Calculated properties

[RPBE] indium phosphide in F-43m, ordered As-for-P substitution (1 per 8 P sites), cell formula In8P7As, SG F-43m, charge 0, shear plane (111), shear direction [11-2], other σ_ij = 0: true shear stress (at 1.4% shear strain) = 0.33 GPa, true shear stress (at 3.5% shear strain) = 0.79 GPa, true shear stress (at 7% shear strain) = 1.49 GPa, true shear stress (at 10.5% shear strain) = 2.09 GPa, true shear stress (at 14% shear strain) = 2.61 GPa, true shear stress (at 17.5% shear strain) = 3.04 GPa
[DFT (PBEsol)] RhSi in P213, B20 structure, in shear on (001) along [100], other stresses relaxed: true shear stress (at 1.4% shear strain) = 1.43 GPa, true shear stress (at 3.5% shear strain) = 3.56 GPa, true shear stress (at 7% shear strain) = 6.95 GPa, true shear stress (at 10.5% shear strain) = 9.85 GPa, true shear stress (at 14% shear strain) = 11.9 GPa, true shear stress (at 15.8% shear strain) = 12.3 GPa
[DFT (r2SCAN)] strontium fluoride in Fm-3m, fluorite, sheared on the (001) plane in the [100] direction, all other stresses relaxed to zero (remark: past the first instability in r2SCAN): true shear stress (at 49% shear strain) = 9.62 GPa
[DFT (r2SCAN)] beryllium telluride in F-43m, shear plane (111), shear direction [11-2], remaining stresses zero: true shear stress (at 42% shear strain) = 7.04 GPa, true shear stress (at 45.5% shear strain) = 7.10 GPa
[DFT (PBEsol)] pentatungsten trisilicide in I4/mcm, W5Si3-type, (010)[001] shear, other stress components relaxed: true shear stress (at 1.4% shear strain) = 1.54 GPa, true shear stress (at 3.5% shear strain) = 3.86 GPa, true shear stress (at 7% shear strain) = 7.65 GPa, true shear stress (at 10.5% shear strain) = 11.1 GPa, true shear stress (at 14% shear strain) = 14.1 GPa, true shear stress (at 17.5% shear strain) = 16.3 GPa
[RPBE] GaAs in F-43m, ordered alloy with Al on 1 of 8 Ga sites, neutral Ga7AlAs8 cell of symmetry F-43m, in shear on (111) along [11-2], other stresses relaxed: true shear stress (at 1.4% shear strain) = 0.45 GPa, true shear stress (at 3.5% shear strain) = 1.09 GPa, true shear stress (at 7% shear strain) = 2.06 GPa, true shear stress (at 10.5% shear strain) = 2.89 GPa, true shear stress (at 14% shear strain) = 3.60 GPa, true shear stress (at 17.5% shear strain) = 4.18 GPa
[RPBE] sodium chloride in Fm-3m, shear plane (111), shear direction [11-2], remaining stresses zero: true shear stress (at 1.4% shear strain) = 0.18 GPa, true shear stress (at 3.5% shear strain) = 0.44 GPa, true shear stress (at 7% shear strain) = 0.89 GPa, true shear stress (at 10.5% shear strain) = 1.31 GPa, true shear stress (at 14% shear strain) = 1.71 GPa, true shear stress (at 17.5% shear strain) = 2.07 GPa
[r2SCAN+rVV10] boron nitride in P63/mmc, layered hexagonal, shear on the (0001) plane toward [1-100], all other stress components held at zero: true shear stress (at 1.4% shear strain) = 0.09 GPa, true shear stress (at 3.5% shear strain) = 0.21 GPa, true shear stress (at 5.2% shear strain) = 0.29 GPa, true shear stress (at 6.1% shear strain) = 0.32 GPa, true shear stress (at 7% shear strain) = 0.35 GPa, true shear stress (at 8.2% shear strain) = 0.35 GPa
[DFT (PBEsol)] gold in Fm-3m, shear plane (111), shear direction [1-10], remaining stresses zero (remark: so low a stress is rough, and there may be a later peak): true shear stress (at 1.4% shear strain) = 0.22 GPa, true shear stress (at 3.5% shear strain) = 0.53 GPa, true shear stress (at 7% shear strain) = 0.81 GPa, true shear stress (at 8.8% shear strain) = 0.86 GPa, true shear stress (at 10.5% shear strain) = 0.84 GPa, true shear stress (at 14% shear strain) = 0.74 GPa
[RPBE] Ru in Fm-3m, in shear on (110) along [1-10], other stresses relaxed (remark: past the first instability in r2SCAN): true shear stress (at 29.8% shear strain) = 24.9 GPa, true shear stress (at 31.5% shear strain) = 22.2 GPa
[RPBE] Rh2Si in Pnma, Co2Si-type structure, axes b < a < c, in shear on (010) along [100], other stresses relaxed: true shear stress (at 1.4% shear strain) = 1.67 GPa, true shear stress (at 3.5% shear strain) = 4.10 GPa, true shear stress (at 7% shear strain) = 7.77 GPa, true shear stress (at 10.5% shear strain) = 10.6 GPa, true shear stress (at 12.2% shear strain) = 11.6 GPa, true shear stress (at 14% shear strain) = 12.0 GPa
[DFT (PBEsol)] disilicon dinitride oxide in Cmc21, sinoite, axes with c < b < a, shearing (100) in [001], with the rest of the stress tensor relaxed: true shear stress (at 21% shear strain) = 12.1 GPa, true shear stress (at 24.5% shear strain) = 14.0 GPa, true shear stress (at 28% shear strain) = 15.5 GPa, true shear stress (at 30.3% shear strain) = 16.0 GPa, true shear stress (at 31.5% shear strain) = 16.0 GPa, true shear stress (at 32.4% shear strain) = 15.6 GPa
[DFT (PBEsol)] zirconium nitride in Fm-3m, shear plane (001), shear direction [100], remaining stresses zero: true shear stress (at 21% shear strain) = 27.1 GPa, true shear stress (at 24.5% shear strain) = 30.4 GPa, true shear stress (at 28% shear strain) = 32.6 GPa, true shear stress (at 31.5% shear strain) = 33.4 GPa, true shear stress (at 35% shear strain) = 32.3 GPa
[rev-vdW-DF2] MoS2 in P63/mmc, 2H polytype, in shear on (10-10) along [-12-10], other stresses relaxed: true shear stress (at 1.4% shear strain) = 1.16 GPa, true shear stress (at 3.5% shear strain) = 2.88 GPa, true shear stress (at 7% shear strain) = 5.53 GPa, true shear stress (at 10.5% shear strain) = 7.75 GPa, true shear stress (at 14% shear strain) = 9.36 GPa
[DFT (r2SCAN)] indium oxide in Ia-3, C-type structure, [1-11] shear on the (011) plane, all other stress components zero: true shear stress (at 1.4% shear strain) = 0.90 GPa, true shear stress (at 3.5% shear strain) = 2.24 GPa, true shear stress (at 7% shear strain) = 4.45 GPa, true shear stress (at 10.5% shear strain) = 6.59 GPa, true shear stress (at 14% shear strain) = 8.62 GPa, true shear stress (at 17.5% shear strain) = 10.5 GPa
[DFT (r2SCAN)] aluminum arsenide in F-43m, shear plane (001), shear direction [100], remaining stresses zero: true shear stress (at 1.4% shear strain) = 0.83 GPa, true shear stress (at 3.5% shear strain) = 2.05 GPa, true shear stress (at 7% shear strain) = 4.09 GPa, true shear stress (at 10.5% shear strain) = 6.10 GPa, true shear stress (at 14% shear strain) = 8.06 GPa, true shear stress (at 17.5% shear strain) = 9.93 GPa
[DFT (r2SCAN)] gallium antimonide in F-43m, shear plane (111), shear direction [-1-12], remaining stresses zero: true shear stress (at 21% shear strain) = 6.21 GPa, true shear stress (at 24.5% shear strain) = 6.73 GPa, true shear stress (at 26.8% shear strain) = 6.82 GPa, true shear stress (at 28% shear strain) = 6.82 GPa, true shear stress (at 29.8% shear strain) = 6.62 GPa, true shear stress (at 31.5% shear strain) = 6.23 GPa
[DFT (r2SCAN)] cadmium selenide in P63mc, wurtzite phase, under pure shear stress on the (0001) plane in the [2-1-10] direction: true shear stress (at 21% shear strain) = 2.16 GPa, true shear stress (at 24.5% shear strain) = 2.31 GPa, true shear stress (at 28% shear strain) = 2.37 GPa, true shear stress (at 31.5% shear strain) = 2.29 GPa
[RPBE] pentatitanium trisilicide in P63/mcm, Mn5Si3-type, (01-10)[0001] shear, other stress components relaxed: true shear stress (at 21% shear strain) = 15.6 GPa, true shear stress (at 23.5% shear strain) = 16.1 GPa, true shear stress (at 24.5% shear strain) = 16.0 GPa, true shear stress (at 25.4% shear strain) = 15.8 GPa, true shear stress (at 26.2% shear strain) = 15.2 GPa, true shear stress (at 28% shear strain) = 13.9 GPa
[DFT (PBEsol)] titanium nitride in Fm-3m, shear plane (111), shear direction [11-2], remaining stresses zero (remark: past the first instability in r2SCAN): true shear stress (at 38.5% shear strain) = 52.3 GPa, true shear stress (at 42% shear strain) = 53.2 GPa, true shear stress (at 45.5% shear strain) = 53.4 GPa, true shear stress (at 49% shear strain) = 52.9 GPa, true shear stress (at 52.5% shear strain) = 51.7 GPa
[RPBE] cadmium sulfide in P63mc, wurtzite phase, under pure shear stress on the (10-10) plane in the [-12-10] direction: true shear stress (at 1.4% shear strain) = 0.24 GPa, true shear stress (at 3.5% shear strain) = 0.59 GPa, true shear stress (at 7% shear strain) = 1.15 GPa, true shear stress (at 10.5% shear strain) = 1.67 GPa, true shear stress (at 14% shear strain) = 2.12 GPa, true shear stress (at 17.5% shear strain) = 2.50 GPa